First-principles data

We ran r2SCAN on Co3Cu4 (#166) and found that its DOS within ~0.4 eV of E_F is 0.561 states/eV per atom, its spin polarisation of the electronic states near the Fermi level is -51.01 % and its largest local spin magnetic moment μ_spin is 1.943 μB.
We ran HSE06+D3 on a sheet of alpha-ZrI2 (P21/m) (4 layers) and found that its cleavage energy is 0.20 J m-2.
When the point defect V_Zr⁰ in LiZrRhPb (#216) (32-atom simulation cell, with respect to the elemental phases) is calculated with r²SCAN+rVV10 (remark: doubtful: it includes the strain energy of another functional's geometry), the E_f is 2.06 eV.
We ran HSE06 on a (110) film of Cs2NaScH6 (about 9 Å thick, with Br for the outermost H) and found that its ionization potential (IP) is 5.40 eV.